{"compound": "wurtzite AlN", "space_group": "P63mc", "system": "S on N's site next to Si on Al's site, charge +1, spin 1/2, about Cs symmetry, nucleus: Al with 4 N at 1.88 to 1.94 Å, 2.65 Å from the atom with the most spin, mean of 2 alike", "method": "DD-PBE0 on HSE06 geometries", "remark": "the isotropic part lacks core polarization", "isotropic hyperfine parameter a for ²⁷Al [MHz]": -12.2, "²⁷Al dipolar hyperfine coupling b (A∥ = a_iso + 2b) [MHz]": 5.40}
{"compound": "sapphire (Al₂O₃)", "system": "Al-site Co (Co_{Al}), charge +1, spin 1/2, about C3 symmetry, nucleus: Al with 6 O at 1.84 to 2.04 Å, 3.57 Å from the atom with the most spin, mean of 3 alike", "method": "HSE06", "remark": "the isotropic part lacks core polarization", "isotropic hyperfine parameter a for ²⁷Al [MHz]": 1.63, "²⁷Al dipolar hyperfine coupling b (A∥ = a_iso + 2b) [MHz]": 0.59}